| Crystal | Case | Functional | Remark | Result |
|---|---|---|---|---|
| Cu substituting for Ni at the Σ5 (210)[001] symmetric tilt grain boundary in NiAl with the CsCl structure | one solute atom per 0.73 nm² | GGA-PBEsol | not checked against measurements | Rice-Wang change in the work of separation per solute atom (negative if embrittling) (solute at its most stable site on either fracture surface) -0.48 eV |
| Cr at the Σ13 (510)[001] symmetric tilt grain boundary in bcc Mo | one solute atom per 0.76 nm² | r²SCAN | only its sign was checked against measurements | Rice-Wang change in the work of separation per solute atom (negative if embrittling) (solute left where the cleavage finds it) -0.38 eV; change in the work of separation per area (solute left where the cleavage finds it) -0.08 J/m² |
| Ni at the metal/ceramic-type coincidence boundary joining Rh(111) to the Si-terminated (111) face of 3C-SiC | one solute atom per 0.75 nm², matched at 4:3 surface cells, rotated by 30°, SiC strained by 0.7% and 0.7% | r²SCAN | this method missed its lab check; an idealized interface, with no sites tried inside the SiC; the conductor would break within itself first; includes a transfer of charge that parted faces wouldn't have | Rice-Wang change in the work of separation per solute atom (negative if embrittling) (solute on the SiC fracture surface) 0.15 eV; change in the work of separation per area (solute on the SiC fracture surface) 0.03 J/m² |
| Ta at the Σ19 (331)[1-10] symmetric tilt grain boundary in fcc Cu | one solute atom per 1.11 nm² | r²SCAN | only its sign was checked against measurements | Rice-Wang change in the work of separation per solute atom (negative if embrittling) (solute at its most stable site on either fracture surface) 0.16 eV; change in the work of separation per area (solute at its most stable site on either fracture surface) 0.02 J/m² |
| Cl substituting for Mo at the coincidence interface of tetragonal MoSi2(110) with two sheets of graphene | one solute atom per 0.71 nm², matched at 4:13 surface cells, rotated by 13.9°, graphene strained by 2.1% and 1.8% | r2SCAN+rVV10 | the same calculation in r2SCAN missed its lab check; an idealized interface, with no sites tried inside the graphene | Rice-Wang change in the work of separation per solute atom (negative if embrittling) (solute on the MoSi2 fracture surface) -1.39 eV; change in the work of separation per area (solute on the MoSi2 fracture surface) -0.32 J/m² |
| Cu substituting for Ni at the coincidence interface of Pnma NiSi(010) with Ta-terminated WC-type TaN(0001) | one solute atom per 1.42 nm², matched at 5:19 surface cells, rotated by 7.4°, TaN strained by 3.5% and -3% | GGA-PBEsol | the same calculation in r2SCAN missed its lab check; an idealized interface, with no sites tried inside the TaN; the conductor would break within itself first | Rice-Wang change in the work of separation per solute atom (negative if embrittling) (solute on the TaN fracture surface) 0.47 eV |
| Cu substituting for Ru at the Σ5 (210)[001] symmetric tilt grain boundary in RuAl with the CsCl structure | one solute atom per 1.19 nm² | RPBE | not checked against measurements | Rice-Wang change in the work of separation per solute atom (negative if embrittling) (solute left where the cleavage finds it) -0.11 eV |
| C (interstitial) at the CSL interface between MoSi<sub>2</sub>(110) (tetragonal) and TaN(0001) (WC prototype, N-terminated) | one solute atom per 0.71 nm², matched at 4:9 surface cells, rotated by 0.1°, TaN strained by 2.8% and 2.5% | GGA-PBEsol | the same calculation in r2SCAN missed its lab check; an idealized interface, with no sites tried inside the TaN; the fracture surfaces are metastable | Rice-Wang change in the work of separation per solute atom (negative if embrittling) (solute on the MoSi2 fracture surface) -0.92 eV |
| Mn substituting for Al at the coincidence interface of Al3Sc(111) with N-terminated WC-type TaN(0001) | one solute atom per 0.87 nm², matched at 1:4 surface cells, rotated by 0°, TaN strained by -1.6% and -1.6% | r²SCAN | this method missed its lab check; an idealized interface, with no sites tried inside the TaN; the conductor would break within itself first; the fracture surfaces are metastable | Rice-Wang change in the work of separation per solute atom (negative if embrittling) (solute on the Al3Sc fracture surface) 0.40 eV; change in the work of separation per area (solute on the Al3Sc fracture surface) 0.07 J/m² |
| silicon at the Σ19 (116)[1-10] symmetric tilt boundary of body-centered cubic W | one solute atom per 0.62 nm² | RPBE | only its sign in r2SCAN was checked against measurements | Rice-Wang change in the work of separation per solute atom (negative if embrittling) (solute left where the cleavage finds it) -0.43 eV |
| Ru segregated to the coincidence interface between Ir(111) and N-terminated wurtzite AlN(000-1) | one solute atom per 0.77 nm², matched at 4:3 surface cells, rotated by 30°, AlN strained by 1% and 1% | RPBE | the same calculation in r2SCAN missed its lab check; an idealized interface, with no sites tried inside the AlN; the fracture surfaces are metastable | Rice-Wang change in the work of separation per solute atom (negative if embrittling) (solute on the Ir fracture surface) -0.05 eV |
| Pd substituting for Cu at the (211) twin boundary in θ-CuAl2 | one solute atom per 0.74 nm² | r²SCAN | not checked against measurements | Rice-Wang change in the work of separation per solute atom (negative if embrittling) (solute left where the cleavage finds it) 0.04 eV; change in the work of separation per area (solute left where the cleavage finds it) 0.01 J/m²; free-surface segregation energy from a substitutional site in bulk CuAl2 (negative if bound) (solute left where the cleavage finds it) -0.13 eV |
| interstitial H at the Σ5 (310)[001] symmetric tilt grain boundary in fluorite CoSi2 | one solute atom per 0.89 nm² | RPBE | not checked against measurements; the fracture surfaces are metastable; the host has moments that may be an artifact | Rice-Wang change in the work of separation per solute atom (negative if embrittling) (solute at its most stable site on either fracture surface) -0.87 eV |
| Co-for-Al substitution at the CSL interface of RuAl(110) and 3C-SiC(111) (Si-terminated) | one solute atom per 1.64 nm², matched at 13:20 surface cells, rotated by 16.1°, SiC strained by 0.8% and -1.3% | GGA-PBEsol | the same calculation in r2SCAN missed its lab check; an idealized interface, with no sites tried inside the SiC; includes a transfer of charge that parted faces wouldn't have | Rice-Wang change in the work of separation per solute atom (negative if embrittling) (solute on the SiC fracture surface) 2.46 eV |
| Zr at the Mo(110)/bilayer graphene coincidence interface | one solute atom per 1.12 nm², matched at 16:22 surface cells, rotated by 6.2°, graphene strained by -0.1% and -2.6% | RPBE+D4 | the same calculation in r2SCAN missed its lab check; an idealized interface, with no sites tried inside the graphene; its dispersion energy is unsure; its electronic state is unsure | Rice-Wang change in the work of separation per solute atom (negative if embrittling) (solute on the Mo fracture surface) -0.19 eV |
| Cu at the Σ5 (001) twist boundary in face-centred cubic Al | one solute atom per 0.80 nm² | RPBE | only its sign in r2SCAN was checked against measurements | Rice-Wang change in the work of separation per solute atom (negative if embrittling) (solute at its most stable site on either fracture surface) 0.21 eV |
| Zr impurity at the coincidence interface of (110)-oriented Mo and (0001)-oriented Ru | one solute atom per 1.05 nm², matched at 15:16 surface cells, rotated by 24.7°, Ru strained by 3% and 0.9% | GGA-PBEsol | the same calculation in r2SCAN missed its lab check; an idealized interface, with no sites tried inside the Ru | Rice-Wang change in the work of separation per solute atom (negative if embrittling) (solute on the Mo fracture surface) -0.65 eV |
| S substituting for Cu at the coincidence interface of Al-terminated θ-CuAl2(001) with N-terminated WC-type TaN(0001) | one solute atom per 1.08 nm², matched at 3:15 surface cells, rotated by 15°, TaN strained by 0.1% and -3.7% | RPBE | the same calculation in r2SCAN missed its lab check; an idealized interface, with no sites tried inside the TaN; the conductor would break within itself first; the fracture surfaces are metastable | Rice-Wang change in the work of separation per solute atom (negative if embrittling) (solute on the CuAl2 fracture surface) -0.99 eV |
| Zr impurity at the coincidence interface of (111)-oriented Cu and (0001)-oriented Ru | one solute atom per 0.72 nm², matched at 13:12 surface cells, rotated by 16.1°, Ru strained by -2.7% and -2.7% | GGA-PBEsol | the same calculation in r2SCAN missed its lab check; an idealized interface, with no sites tried inside the Ru; the conductor would break within itself first | Rice-Wang change in the work of separation per solute atom (negative if embrittling) (solute on the Ru fracture surface) 0.02 eV |
| C on a Si site at the Si-terminated CoSi<sub>2</sub>(111)/N-terminated wurtzite AlN(000-1) coincidence interface | one solute atom per 1.10 nm², matched at 9:13 surface cells, rotated by 13.9°, AlN strained by 0.7% and 0.7% | RPBE | the same calculation in r2SCAN missed its lab check; an idealized interface, with no sites tried inside the AlN; may depend strongly on the coverage; the conductor would break within itself first | Rice-Wang change in the work of separation per solute atom (negative if embrittling) (solute on the CoSi2 fracture surface) 0.21 eV |
| W at the coincidence interface of Cu(111) with Ta-terminated trigonal Ta2N(0001) | one solute atom per 0.72 nm², matched at 13:9 surface cells, rotated by 13.9°, Ta2N strained by -1.2% and -1.2% | GGA-PBEsol | the same calculation in r2SCAN missed its lab check; an idealized interface, with no sites tried inside the Ta2N; the conductor would break within itself first | Rice-Wang change in the work of separation per solute atom (negative if embrittling) (solute on the Ta2N fracture surface) 0.82 eV |
| Mg at the coincidence interface of Cu(111) with W(110) | one solute atom per 1.11 nm², matched at 10:8 surface cells, rotated by 5.3°, W strained by -0.3% and -2.3% | GGA-PBEsol | the same calculation in r2SCAN missed its lab check; an idealized interface, with no sites tried inside the W; the conductor would break within itself first | Rice-Wang change in the work of separation per solute atom (negative if embrittling) (solute on the W fracture surface) -0.47 eV |
| N impurity at the Sigma 11 (113) symmetric tilt boundary about [1-10] in fcc Au | one solute atom per 0.71 nm² | GGA-PBEsol | only its sign in r2SCAN was checked against measurements | Rice-Wang change in the work of separation per solute atom (negative if embrittling) (solute left where the cleavage finds it) -0.43 eV |
| Cr at the Σ5 (001) twist grain boundary in fcc Rh | one solute atom per 0.72 nm² | r²SCAN | only its sign was checked against measurements | Rice-Wang change in the work of separation per solute atom (negative if embrittling) (solute at its most stable site on either fracture surface) -0.14 eV; change in the work of separation per area (solute at its most stable site on either fracture surface) -0.03 J/m² |